Simulation summary

sX-LDA gives BaLaSi$_{2}$Zn$_{2}$ (space group P$\bar{3}$m1) (under biaxial strain of +1% in the (0001) plane) a density of states within about 0.2 eV of the Fermi energy of 0.562 states/eV per atom. DFT-LDA predicts that CMgY$_{3}$ (space group Pm$\bar{3}$m) (remark: doubtful: the average over energy may be far from the value at the Fermi level itself, and can even change the other way) has a density of states within about 0.2 eV of the Fermi energy of 1.406 states/eV per atom. EV93 predicts that TaCu3 (space group Pm-3m) (on the lattice of VCu3) has a density of states within about 0.2 eV of the Fermi energy of 1.393 states/eV per atom and a mean carrier speed at the Fermi energy of 2.440 10⁵ m/s. HSE06 hybrid DFT predicts that Al$_{5}$TaTi$_{2}$ (space group Pmmm) has a density of states within about 0.2 eV of the Fermi energy of 0.252 states/eV per atom. r2SCAN meta-GGA predicts that IrTi$_{2}$ (space group I4/mmm) has a density of states within about 0.2 eV of the Fermi energy of 0.403 states/eV per atom and a mean carrier speed at the Fermi energy of 4.575 10⁵ m/s. DFT (PBEsol) predicts that Ti4Cr (space group I4/m) (-3% biaxial strain in the (001) plane) has a density of states within about 0.2 eV of the Fermi energy of 1.457 states/eV per atom, a strain energy per atom of 19.61 meV/atom and a mean biaxial stress (tension positive) of -6.840 GPa. HSE06 hybrid DFT gives PdV$_{2}$ (space group Fmmm) a density of states within about 0.2 eV of the Fermi energy of 0.739 states/eV per atom and a mean carrier speed at the Fermi energy of 4.453 10⁵ m/s. HISS predicts that HfZr2Au (space group P4/mmm) has a density of states within about 0.2 eV of the Fermi energy of 0.492 states/eV per atom and a mean carrier speed at the Fermi energy of 3.436 10⁵ m/s.